Relaxed structures from a DFT study of the reaction O-H* + SiH3(NiPr2) → O-SiH3* + HNiPr2 (first ligand exchange) on hydroxylated anatase TiO2(001), with 4.7 terminal OH per nm²

They can include metastable forms and reference structures, such as a clean host or a free molecule. Learned potentials proposed many of the starting structures, and made any amorphous part.

A slab (C6H29NO78SiTi36), relaxed in r2SCAN+rVV10 with the first 63 atoms held:
151
Lattice="11.3252 0 0 0 11.3252 0 0 0 30" pbc="T T F"
H 8.209 0.358 6
H 1.219 0.565 6.51
H 5.074 3.08 6.616
O 7.602 0.597 6.709
H 11.316 2.146 6.725
O 0.296 0.587 6.818
O 3.492 0.589 6.821
H 3.692 1.567 6.768
H 7.426 2.144 6.76
O 11.254 3.138 6.787
O 4.137 3.077 6.883
O 7.269 3.125 6.881
O 0.017 5.879 7.621
O 3.733 5.895 7.627
O 7.56 5.909 7.598
O 11.28 9.149 7.622
O 3.805 9.166 7.598
O 7.571 9.197 7.658
Ti 11.31 4.165 8.206
Ti 3.755 10.856 8.22
Ti 7.536 10.867 8.233
Ti 3.772 4.221 8.28
Ti 7.527 4.213 8.252
Ti 11.322 10.812 8.269
Ti -0.001 7.499 8.414
Ti 3.772 7.538 8.405
Ti 7.549 7.511 8.417
O 5.666 11.151 8.643
O 1.909 3.917 8.657
O 9.411 4.004 8.693
O 9.453 11.131 8.65
O 5.644 4.198 8.778
O 5.663 7.532 8.775
O 9.434 7.519 8.785
O 1.884 7.566 8.78
O 1.871 10.9 8.752
O 3.765 3.738 10.233
O 7.541 3.722 10.218
O 11.323 3.737 10.187
O 7.551 11.246 10.197
O 11.315 11.25 10.237
O 3.781 11.277 10.204
O 3.774 7.502 10.328
O 7.546 7.479 10.333
O 11.324 7.494 10.337
Ti 1.874 3.714 10.639
Ti 9.431 3.734 10.633
Ti 5.655 11.305 10.639
Ti 9.438 11.298 10.65
Ti 5.659 3.75 10.664
Ti 1.887 7.501 10.727
Ti 5.658 7.518 10.728
Ti 9.437 7.509 10.728
Ti 1.89 11.271 10.658
O 1.876 1.839 11.058
O 5.665 1.846 11.059
O 9.434 1.844 11.06
O 1.883 5.615 11.093
O 5.657 5.631 11.125
O 9.435 5.617 11.103
O 1.894 9.389 11.119
O 5.66 9.404 11.093
O 9.427 9.398 11.096
O 1.887 11.292 12.65
O 5.644 11.282 12.596
O 9.44 11.297 12.635
O 1.883 3.727 12.675
O 5.669 3.728 12.692
O 9.415 3.73 12.681
O 1.87 7.513 12.673
O 5.662 7.517 12.7
O 9.437 7.51 12.688
Ti 1.876 9.412 13.044
Ti 5.657 9.409 13.031
Ti 9.438 9.415 13.032
Ti 5.655 1.826 13.066
Ti 1.878 1.854 13.106
Ti 9.442 1.864 13.097
Ti 1.87 5.608 13.096
Ti 5.667 5.589 13.124
Ti 9.432 5.6 13.128
O 3.768 9.418 13.439
O 7.546 9.427 13.427
O 11.32 9.427 13.442
O 7.541 1.826 13.503
O 3.777 1.864 13.524
O 11.316 1.864 13.533
O 3.775 5.634 13.532
O 11.317 5.6 13.55
O 7.539 5.633 13.584
O 5.666 1.324 14.946
O 1.889 6.014 14.999
O 1.88 9.39 15.001
O 5.66 9.436 14.983
O 9.432 9.382 14.98
O 1.911 1.571 15.051
O 9.392 1.614 15.069
O 5.628 5.754 15.128
O 9.449 5.853 15.081
Ti 7.546 9.377 15.349
Ti 7.531 1.333 15.447
Ti 3.77 9.4 15.357
Ti 11.316 9.401 15.375
Ti 3.793 1.359 15.477
Ti 11.321 1.404 15.525
Ti 0.007 6.078 15.53
Ti 3.768 6.076 15.48
Ti 7.555 6.036 15.566
O 3.81 7.749 16.134
O 7.523 7.746 16.145
O 11.308 7.773 16.185
O 3.74 11.015 16.189
O 7.598 11.008 16.171
O 11.295 11.022 16.213
O 4.109 2.477 16.84
O 7.123 2.479 16.837
O 0.018 2.457 16.882
H 3.853 3.448 16.897
H 0.126 3.969 16.905
O 3.384 4.928 16.894
O 0.242 4.978 16.911
H 6.156 2.511 16.994
H 7.504 4.031 17.006
O 7.61 5.019 17.01
H 2.427 4.907 17.078
H 11.277 1.802 18.21
H 1.732 11.073 18.417
H 9.296 0.968 18.477
H 2.18 2.4 18.48
H 9.486 3.457 18.485
H 10.79 10.186 18.813
N 11.156 1.451 19.241
H 8.022 2.861 19.244
C 9.105 2.904 19.344
Si 0.535 11.088 19.27
C 9.632 1.481 19.384
C 2.075 2.44 19.564
H 0.208 3.459 19.626
H 2.593 3.333 19.915
H 2.586 1.575 19.995
C 0.617 2.514 19.992
H 9.338 3.455 20.257
H 8.028 0.637 20.497
C 9.113 0.707 20.586
H 9.495 11.011 20.627
H 0.887 10.79 20.677
H 9.34 1.2 21.529
C 0.467 2.446 21.501
H 10.783 2.68 21.832
H 0.746 1.466 21.891
H 1.139 3.182 21.944

A slab (C6H29NO78SiTi36), relaxed in r2SCAN+rVV10 with the first 63 atoms held:
151
Lattice="11.3252 0 0 0 11.3252 0 0 0 30" pbc="T T F"
H 8.209 0.358 6
H 1.219 0.565 6.51
H 5.074 3.08 6.616
O 7.602 0.597 6.709
H 11.316 2.146 6.725
O 0.296 0.587 6.818
O 3.492 0.589 6.821
H 3.692 1.567 6.768
H 7.426 2.144 6.76
O 11.254 3.138 6.787
O 4.137 3.077 6.883
O 7.269 3.125 6.881
O 0.017 5.879 7.621
O 3.733 5.895 7.627
O 7.56 5.909 7.598
O 11.28 9.149 7.622
O 3.805 9.166 7.598
O 7.571 9.197 7.658
Ti 11.31 4.165 8.206
Ti 3.755 10.856 8.22
Ti 7.536 10.867 8.233
Ti 3.772 4.221 8.28
Ti 7.527 4.213 8.252
Ti 11.322 10.812 8.269
Ti -0.001 7.499 8.414
Ti 3.772 7.538 8.405
Ti 7.549 7.511 8.417
O 5.666 11.151 8.643
O 1.909 3.917 8.657
O 9.411 4.004 8.693
O 9.453 11.131 8.65
O 5.644 4.198 8.778
O 5.663 7.532 8.775
O 9.434 7.519 8.785
O 1.884 7.566 8.78
O 1.871 10.9 8.752
O 3.765 3.738 10.233
O 7.541 3.722 10.218
O 11.323 3.737 10.187
O 7.551 11.246 10.197
O 11.315 11.25 10.237
O 3.781 11.277 10.204
O 3.774 7.502 10.328
O 7.546 7.479 10.333
O 11.324 7.494 10.337
Ti 1.874 3.714 10.639
Ti 9.431 3.734 10.633
Ti 5.655 11.305 10.639
Ti 9.438 11.298 10.65
Ti 5.659 3.75 10.664
Ti 1.887 7.501 10.727
Ti 5.658 7.518 10.728
Ti 9.437 7.509 10.728
Ti 1.89 11.271 10.658
O 1.876 1.839 11.058
O 5.665 1.846 11.059
O 9.434 1.844 11.06
O 1.883 5.615 11.093
O 5.657 5.631 11.125
O 9.435 5.617 11.103
O 1.894 9.389 11.119
O 5.66 9.404 11.093
O 9.427 9.398 11.096
O 5.651 11.285 12.603
O 9.444 11.295 12.636
O 1.877 3.724 12.673
O 5.664 3.724 12.694
O 9.426 3.725 12.68
O 1.885 7.511 12.67
O 5.66 7.517 12.699
O 9.429 7.508 12.687
O 1.875 11.294 12.658
Ti 1.884 9.414 13.039
Ti 5.657 9.409 13.03
Ti 9.433 9.414 13.029
Ti 5.654 1.828 13.077
Ti 1.875 1.861 13.112
Ti 9.437 1.861 13.101
Ti 1.877 5.611 13.095
Ti 5.669 5.589 13.124
Ti 9.431 5.599 13.124
O 3.77 9.42 13.433
O 7.546 9.412 13.423
O 11.321 9.384 13.429
O 3.764 1.842 13.53
O 7.548 1.823 13.509
O 3.777 5.623 13.528
O 11.32 5.597 13.542
O 11.315 1.839 13.557
O 7.541 5.621 13.577
O 5.665 1.396 14.965
O 1.892 6.031 14.993
O 1.882 9.394 14.991
O 9.435 9.426 14.979
O 5.658 9.457 14.979
O 1.891 1.69 15.092
O 9.406 1.653 15.083
O 5.632 5.786 15.116
O 9.451 5.869 15.07
Ti 7.544 9.394 15.344
Ti 11.32 9.393 15.346
Ti 3.772 9.421 15.354
Ti -0.001 1.429 15.546
Ti 3.788 1.398 15.5
Ti 7.536 1.368 15.469
Ti 0.007 6.08 15.511
Ti 3.772 6.098 15.473
Ti 7.557 6.051 15.562
O 3.81 7.772 16.126
O 7.531 7.768 16.137
O 7.573 11.034 16.146
O 0.019 11.067 16.12
O 11.302 7.78 16.16
O 3.722 11.046 16.172
O 4.105 2.486 16.88
O 7.168 2.499 16.875
H 3.872 3.461 16.926
O 0.231 4.974 16.88
O 3.418 4.95 16.882
O 11.243 2.431 17.037
H 0.045 3.993 16.978
H 7.543 4.05 17.041
O 7.613 5.042 16.998
H 6.215 2.517 17.093
H 2.472 4.934 17.109
H 9.574 0.579 17.775
H 11.227 2.083 18.025
H 1.842 1.125 18.386
H 9.184 10.419 18.628
H 1.617 3.611 18.723
C 9.512 0.127 18.761
H 0.232 10.866 18.906
H 3.199 2.969 19.178
H 8.74 0.648 19.328
C 1.62 1.536 19.38
C 2.14 2.965 19.429
C 10.852 0.147 19.485
N 0.124 1.524 19.496
H 10.834 4.053 20.006
H 3.429 0.78 20.228
H 2.106 10.952 20.327
C 2.356 0.684 20.407
H 2.035 3.394 20.43
Si 10.707 2.701 20.584
H 9.277 2.353 20.707
H 10.36 9.822 20.781
C 10.683 10.86 20.876
H 9.906 0.064 21.434
H 2.15 1.021 21.425
H 0.273 10.88 21.464
H 11.318 2.688 21.94

A slab (C6H29NO78SiTi36), relaxed in r2SCAN+rVV10 with the first 63 atoms held:
151
Lattice="11.3252 0 0 0 11.3252 0 0 0 30" pbc="T T F"
H 8.209 0.358 6
H 1.219 0.565 6.51
H 5.074 3.08 6.616
O 7.602 0.597 6.709
H 11.316 2.146 6.725
O 0.296 0.587 6.818
O 3.492 0.589 6.821
H 3.692 1.567 6.768
H 7.426 2.144 6.76
O 11.254 3.138 6.787
O 4.137 3.077 6.883
O 7.269 3.125 6.881
O 0.017 5.879 7.621
O 3.733 5.895 7.627
O 7.56 5.909 7.598
O 11.28 9.149 7.622
O 3.805 9.166 7.598
O 7.571 9.197 7.658
Ti 11.31 4.165 8.206
Ti 3.755 10.856 8.22
Ti 7.536 10.867 8.233
Ti 3.772 4.221 8.28
Ti 7.527 4.213 8.252
Ti 11.322 10.812 8.269
Ti -0.001 7.499 8.414
Ti 3.772 7.538 8.405
Ti 7.549 7.511 8.417
O 5.666 11.151 8.643
O 1.909 3.917 8.657
O 9.411 4.004 8.693
O 9.453 11.131 8.65
O 5.644 4.198 8.778
O 5.663 7.532 8.775
O 9.434 7.519 8.785
O 1.884 7.566 8.78
O 1.871 10.9 8.752
O 3.765 3.738 10.233
O 7.541 3.722 10.218
O 11.323 3.737 10.187
O 7.551 11.246 10.197
O 11.315 11.25 10.237
O 3.781 11.277 10.204
O 3.774 7.502 10.328
O 7.546 7.479 10.333
O 11.324 7.494 10.337
Ti 1.874 3.714 10.639
Ti 9.431 3.734 10.633
Ti 5.655 11.305 10.639
Ti 9.438 11.298 10.65
Ti 5.659 3.75 10.664
Ti 1.887 7.501 10.727
Ti 5.658 7.518 10.728
Ti 9.437 7.509 10.728
Ti 1.89 11.271 10.658
O 1.876 1.839 11.058
O 5.665 1.846 11.059
O 9.434 1.844 11.06
O 1.883 5.615 11.093
O 5.657 5.631 11.125
O 9.435 5.617 11.103
O 1.894 9.389 11.119
O 5.66 9.404 11.093
O 9.427 9.398 11.096
O 5.642 11.285 12.604
O 9.438 11.295 12.633
O 1.882 3.726 12.675
O 5.668 3.728 12.692
O 9.414 3.728 12.682
O 1.869 7.512 12.671
O 5.661 7.516 12.699
O 9.439 7.509 12.689
O 1.886 11.293 12.651
Ti 1.875 9.412 13.042
Ti 5.655 9.41 13.029
Ti 9.44 9.414 13.031
Ti 5.651 1.831 13.073
Ti 1.876 1.853 13.11
Ti 9.44 1.86 13.096
Ti 1.871 5.608 13.094
Ti 5.669 5.591 13.122
Ti 9.434 5.597 13.127
O 3.767 9.415 13.435
O 7.546 9.42 13.421
O 11.321 9.427 13.44
O 7.539 1.821 13.504
O 3.772 1.858 13.532
O 11.313 1.859 13.538
O 3.777 5.632 13.529
O 11.319 5.6 13.547
O 7.54 5.633 13.584
O 5.664 1.39 14.972
O 1.891 6.028 14.994
O 1.882 9.383 14.998
O 5.659 9.431 14.978
O 9.431 9.389 14.979
O 1.903 1.586 15.059
O 9.39 1.597 15.065
O 5.631 5.755 15.127
O 9.451 5.848 15.082
Ti 7.545 9.373 15.339
Ti 3.769 9.398 15.352
Ti 11.318 9.404 15.374
Ti 7.534 1.337 15.451
Ti 3.785 1.368 15.495
Ti 11.317 1.406 15.533
Ti 0.01 6.087 15.525
Ti 3.77 6.079 15.475
Ti 7.557 6.035 15.565
O 7.525 7.745 16.142
O 3.815 7.75 16.133
O 11.301 7.774 16.185
O 3.744 11.019 16.179
O 7.576 11.007 16.155
O 11.309 11.015 16.208
O 4.05 2.449 16.903
O 7.197 2.469 16.882
O 11.298 2.488 16.865
H 3.831 3.428 16.927
H 0.128 3.984 16.874
O 3.382 4.925 16.879
O 0.259 4.992 16.911
H 7.54 4.032 17.022
O 7.615 5.023 17.015
H 6.243 2.489 17.086
H 2.423 4.912 17.057
H 8.926 1.057 18.303
H 11.132 2.196 18.331
H 11.19 0.048 18.513
H 9.653 3.893 18.483
H 2.221 0.802 18.568
H 2.111 3.28 18.831
H 8.932 10.746 18.942
C 9.219 0.451 19.159
C 10.717 0.49 19.395
N 11.277 1.907 19.367
Si 1.779 1.954 19.372
C 9.46 3.647 19.527
H 8.589 2.997 19.576
H 8.653 0.779 20.032
H 9.214 4.581 20.035
C 10.684 3.037 20.195
H 0.143 3.804 20.173
H 10.89 9.961 20.421
C 11.141 11.006 20.61
H 2.221 1.848 20.781
H 0.893 11.05 20.787
H 10.629 11.313 21.52
C 10.441 2.659 21.645
H 9.604 1.968 21.743
H 11.322 2.216 22.111
H 10.186 3.564 22.197

A slab (C6H29NO78SiTi36), relaxed in r2SCAN+rVV10 with the first 63 atoms held:
151
Lattice="11.3252 0 0 0 11.3252 0 0 0 30" pbc="T T F"
H 8.209 0.358 6
H 1.219 0.565 6.51
H 5.074 3.08 6.616
O 7.602 0.597 6.709
H 11.316 2.146 6.725
O 0.296 0.587 6.818
O 3.492 0.589 6.821
H 3.692 1.567 6.768
H 7.426 2.144 6.76
O 11.254 3.138 6.788
O 4.137 3.077 6.883
O 7.269 3.125 6.881
O 0.017 5.879 7.621
O 3.733 5.895 7.627
O 7.56 5.909 7.598
O 11.28 9.149 7.622
O 3.805 9.166 7.598
O 7.571 9.197 7.658
Ti 11.31 4.165 8.206
Ti 3.755 10.856 8.22
Ti 7.536 10.867 8.233
Ti 3.772 4.221 8.28
Ti 7.527 4.213 8.252
Ti 11.322 10.812 8.269
Ti -0.001 7.499 8.414
Ti 3.772 7.538 8.405
Ti 7.549 7.511 8.417
O 9.453 11.131 8.65
O 5.666 11.151 8.643
O 1.91 3.917 8.657
O 9.411 4.004 8.693
O 5.644 4.198 8.778
O 5.663 7.532 8.775
O 9.434 7.519 8.785
O 1.884 7.566 8.78
O 1.871 10.9 8.752
O 3.765 3.738 10.233
O 7.541 3.722 10.218
O 11.323 3.737 10.187
O 7.551 11.246 10.197
O 11.315 11.25 10.237
O 3.781 11.277 10.204
O 3.774 7.502 10.328
O 7.546 7.479 10.333
O 11.324 7.494 10.337
Ti 1.874 3.714 10.639
Ti 9.431 3.734 10.633
Ti 5.655 11.305 10.639
Ti 9.438 11.298 10.65
Ti 5.659 3.75 10.664
Ti 1.887 7.501 10.727
Ti 5.658 7.518 10.728
Ti 9.437 7.51 10.728
Ti 1.89 11.271 10.658
O 1.876 1.839 11.058
O 5.665 1.846 11.06
O 9.434 1.844 11.06
O 1.883 5.615 11.093
O 5.657 5.632 11.125
O 9.435 5.617 11.103
O 1.894 9.389 11.119
O 5.66 9.404 11.093
O 9.427 9.398 11.096
O 5.647 11.286 12.603
O 9.444 11.295 12.636
O 1.876 3.723 12.673
O 5.667 3.724 12.693
O 9.426 3.725 12.681
O 1.887 7.512 12.668
O 5.659 7.517 12.699
O 9.43 7.508 12.688
O 1.879 11.295 12.657
Ti 1.884 9.413 13.04
Ti 5.656 9.409 13.03
Ti 9.433 9.413 13.029
Ti 5.653 1.828 13.077
Ti 1.878 1.859 13.113
Ti 9.437 1.861 13.099
Ti 1.88 5.611 13.093
Ti 5.668 5.589 13.125
Ti 9.431 5.598 13.125
O 3.769 9.418 13.436
O 7.545 9.414 13.421
O 11.322 9.389 13.43
O 3.765 1.849 13.534
O 7.548 1.82 13.507
O 3.778 5.618 13.531
O 11.323 5.599 13.539
O 11.314 1.835 13.555
O 7.541 5.622 13.58
O 5.666 1.401 14.968
O 1.894 6.053 14.984
O 1.882 9.397 14.994
O 5.659 9.45 14.979
O 9.434 9.418 14.977
O 9.403 1.647 15.081
O 1.891 1.672 15.089
O 5.632 5.78 15.121
O 9.454 5.858 15.073
Ti 7.544 9.39 15.343
Ti 11.32 9.393 15.35
Ti 3.772 9.419 15.357
Ti 3.787 1.402 15.506
Ti 7.534 1.364 15.467
Ti 11.32 1.418 15.54
Ti 0.011 6.084 15.505
Ti 3.769 6.095 15.48
Ti 7.557 6.047 15.564
O 3.813 7.77 16.13
O 7.533 7.762 16.136
O 7.575 11.03 16.145
O 11.324 11.058 16.135
O 11.299 7.78 16.164
O 3.734 11.046 16.169
O 4.104 2.492 16.884
O 7.177 2.493 16.88
H 3.859 3.463 16.942
O 3.387 4.949 16.881
O 0.27 4.975 16.867
O 11.249 2.44 17.011
H 0.087 3.992 16.954
H 7.538 4.048 17.034
O 7.617 5.039 17.004
H 6.226 2.51 17.103
H 2.436 4.923 17.096
H 9.385 0.635 17.935
H 11.19 2.116 18.017
H 2.221 0.933 18.406
H 9.479 3.532 18.739
H 9.241 10.379 18.694
H 0.228 11.052 18.782
C 9.467 0.105 18.883
H 2.058 3.256 19.179
H 10.916 4.392 19.298
C 10.866 0.229 19.471
N 0.001 1.654 19.499
Si 1.76 1.837 19.478
H 8.697 0.488 19.556
C 10.063 3.793 19.623
H 9.439 4.419 20.264
C 10.513 2.553 20.381
H 9.622 1.983 20.651
H 10.689 9.816 20.731
H 2.422 1.465 20.754
C 10.961 10.868 20.83
H 0.646 10.918 21.239
H 0.778 3.559 21.473
H 10.274 11.318 21.55
C 11.231 2.929 21.673
H 0.238 2.05 22.227
H 10.56 3.504 22.314

A slab (H14O78SiTi36), relaxed in r2SCAN+rVV10 with the first 63 atoms held:
129
Lattice="11.3252 0 0 0 11.3252 0 0 0 30" pbc="T T F"
H 8.209 0.358 6
H 1.219 0.565 6.51
H 5.074 3.08 6.616
O 7.602 0.597 6.709
H 11.316 2.146 6.725
O 0.296 0.587 6.818
O 3.492 0.589 6.821
H 3.692 1.567 6.768
H 7.426 2.144 6.76
O 11.254 3.138 6.787
O 4.137 3.077 6.883
O 7.269 3.125 6.881
O 0.017 5.879 7.621
O 3.733 5.895 7.627
O 7.56 5.909 7.598
O 11.28 9.149 7.622
O 3.805 9.166 7.598
O 7.571 9.197 7.658
Ti 11.31 4.165 8.206
Ti 3.755 10.856 8.22
Ti 7.536 10.867 8.233
Ti 3.772 4.221 8.28
Ti 7.527 4.213 8.252
Ti 11.322 10.812 8.269
Ti -0.001 7.499 8.414
Ti 3.772 7.538 8.405
Ti 7.549 7.511 8.417
O 5.666 11.151 8.643
O 1.909 3.917 8.657
O 9.411 4.004 8.693
O 9.453 11.131 8.65
O 5.644 4.198 8.778
O 5.663 7.532 8.775
O 9.434 7.519 8.785
O 1.884 7.566 8.78
O 1.871 10.9 8.752
O 3.765 3.738 10.233
O 7.541 3.722 10.218
O 11.323 3.737 10.187
O 7.551 11.246 10.197
O 11.315 11.25 10.237
O 3.781 11.277 10.204
O 3.774 7.502 10.328
O 7.546 7.479 10.333
O 11.324 7.494 10.337
Ti 1.874 3.714 10.639
Ti 9.431 3.734 10.633
Ti 5.655 11.305 10.639
Ti 9.438 11.298 10.65
Ti 5.659 3.75 10.664
Ti 1.887 7.501 10.727
Ti 5.658 7.518 10.728
Ti 9.437 7.509 10.728
Ti 1.89 11.271 10.658
O 1.876 1.839 11.058
O 5.665 1.846 11.059
O 9.434 1.844 11.06
O 1.883 5.615 11.093
O 5.657 5.631 11.125
O 9.435 5.617 11.103
O 1.894 9.389 11.119
O 5.66 9.404 11.093
O 9.427 9.398 11.096
O 5.651 11.3 12.627
O 9.435 11.282 12.606
O 1.884 3.728 12.673
O 5.657 3.731 12.691
O 9.426 3.724 12.683
O 1.873 7.51 12.673
O 5.664 7.522 12.696
O 9.429 7.506 12.696
O 1.89 11.294 12.657
Ti 1.882 9.416 13.04
Ti 5.655 9.419 13.03
Ti 9.434 9.403 13.029
Ti 5.654 1.847 13.11
Ti 9.434 1.831 13.076
Ti 1.891 1.863 13.104
Ti 1.875 5.613 13.101
Ti 5.654 5.598 13.117
Ti 9.434 5.578 13.123
O 3.77 9.424 13.427
O 11.319 9.416 13.432
O 7.546 9.451 13.424
O 0.002 1.832 13.507
O 7.549 1.847 13.52
O 3.775 5.638 13.529
O 3.768 1.84 13.554
O 7.539 5.644 13.567
O 11.308 5.611 13.556
O 9.446 1.394 14.961
O 5.68 1.595 15.047
O 1.892 5.992 15.008
O 1.883 9.36 14.989
O 5.66 9.416 14.976
O 9.43 9.415 14.982
O 1.857 1.684 15.085
O 9.425 5.745 15.12
O 5.637 5.772 15.117
Ti 3.77 9.418 15.349
Ti 7.545 9.421 15.339
Ti 11.32 9.384 15.354
Ti 3.78 1.428 15.543
Ti 7.564 1.391 15.482
Ti 11.32 1.373 15.465
Ti 7.553 6.046 15.534
Ti 0.008 6.054 15.537
Ti 3.768 6.093 15.495
O 7.541 7.728 16.082
O 11.278 7.75 16.145
O 3.812 7.763 16.126
O 0.038 11.031 16.13
O 3.749 11.045 16.137
O 7.531 11.03 16.155
O 7.831 2.518 16.832
O 10.943 2.529 16.849
O 3.454 5 16.948
O 3.841 2.457 16.958
H 3.773 3.448 17.035
H 7.651 3.483 16.954
H 0.073 4.036 16.995
O 0.267 5.015 16.955
H 10 2.538 17.096
O 7.45 5.087 17.103
H 2.527 5.019 17.248
H 5.782 6.526 18.422
Si 6.823 5.486 18.593
H 6.242 4.257 19.176
H 7.92 5.997 19.446

A slab (H14O78SiTi36), relaxed in r2SCAN+rVV10 with the first 63 atoms held:
129
Lattice="11.3252 0 0 0 11.3252 0 0 0 30" pbc="T T F"
H 8.209 0.358 6
H 1.219 0.565 6.51
H 5.074 3.08 6.616
O 7.602 0.597 6.709
H 11.316 2.146 6.725
O 0.296 0.587 6.818
O 3.492 0.589 6.821
H 3.692 1.567 6.768
H 7.426 2.144 6.76
O 11.254 3.138 6.787
O 4.137 3.077 6.883
O 7.269 3.125 6.881
O 0.017 5.879 7.621
O 3.733 5.895 7.627
O 7.56 5.909 7.598
O 11.28 9.149 7.622
O 3.805 9.166 7.598
O 7.571 9.197 7.658
Ti 11.31 4.165 8.206
Ti 3.755 10.856 8.22
Ti 7.536 10.867 8.233
Ti 3.772 4.221 8.28
Ti 7.527 4.213 8.252
Ti 11.322 10.812 8.269
Ti -0.001 7.499 8.414
Ti 3.772 7.538 8.405
Ti 7.549 7.511 8.417
O 5.666 11.151 8.643
O 1.909 3.917 8.657
O 9.411 4.004 8.693
O 9.453 11.131 8.65
O 5.644 4.198 8.778
O 5.663 7.532 8.775
O 9.434 7.519 8.785
O 1.884 7.566 8.78
O 1.871 10.9 8.752
O 3.765 3.738 10.233
O 7.541 3.722 10.218
O 11.323 3.737 10.187
O 7.551 11.246 10.197
O 11.315 11.25 10.237
O 3.781 11.277 10.204
O 3.774 7.502 10.328
O 7.546 7.479 10.333
O 11.324 7.494 10.337
Ti 1.874 3.714 10.639
Ti 9.431 3.734 10.633
Ti 5.655 11.305 10.639
Ti 9.438 11.298 10.65
Ti 5.659 3.75 10.664
Ti 1.887 7.501 10.727
Ti 5.658 7.518 10.728
Ti 9.437 7.509 10.728
Ti 1.89 11.271 10.658
O 1.876 1.839 11.058
O 5.665 1.846 11.059
O 9.434 1.844 11.06
O 1.883 5.615 11.093
O 5.657 5.631 11.125
O 9.435 5.617 11.103
O 1.894 9.389 11.119
O 5.66 9.404 11.093
O 9.427 9.398 11.096
O 5.648 11.298 12.624
O 9.435 11.284 12.611
O 1.887 3.729 12.672
O 5.655 3.73 12.69
O 9.426 3.726 12.684
O 1.881 7.508 12.676
O 5.664 7.52 12.698
O 9.429 7.508 12.692
O 1.888 11.293 12.656
Ti 1.883 9.415 13.039
Ti 5.654 9.417 13.029
Ti 9.434 9.406 13.028
Ti 5.649 1.843 13.107
Ti 9.429 1.837 13.079
Ti 1.887 1.862 13.102
Ti 1.882 5.612 13.105
Ti 5.66 5.592 13.116
Ti 9.438 5.585 13.123
O 3.77 9.427 13.427
O 11.32 9.412 13.43
O 7.546 9.452 13.422
O 0 1.83 13.508
O 7.545 1.843 13.518
O 3.783 5.64 13.54
O 11.317 5.613 13.55
O 3.762 1.838 13.55
O 7.537 5.642 13.565
O 9.442 1.441 14.977
O 5.671 1.58 15.038
O 1.895 5.968 15.019
O 1.884 9.362 14.989
O 5.66 9.422 14.975
O 9.43 9.41 14.98
O 1.854 1.686 15.084
O 5.649 5.735 15.138
O 9.431 5.792 15.095
Ti 3.77 9.417 15.348
Ti 7.545 9.423 15.336
Ti 11.32 9.387 15.35
Ti 3.775 1.426 15.54
Ti 7.553 1.392 15.484
Ti 11.319 1.381 15.468
Ti 0.007 6.064 15.532
Ti 3.775 6.08 15.507
Ti 7.543 6.05 15.536
O 7.532 7.732 16.08
O 3.818 7.755 16.118
O 11.288 7.758 16.149
O 0.028 11.038 16.122
O 3.743 11.042 16.138
O 7.539 11.03 16.153
O 7.743 2.504 16.851
O 10.981 2.52 16.882
O 3.84 2.458 16.95
H 3.78 3.449 17.04
H 7.604 3.476 16.96
H 0.053 4.041 16.999
O 0.204 5.028 16.96
O 3.466 5.004 16.972
O 7.623 5.106 17.113
H 10.056 2.502 17.181
H 2.551 5.037 17.298
H 9.099 6.678 18.513
Si 8.205 5.503 18.619
H 8.952 4.33 19.129
H 7.059 5.803 19.507
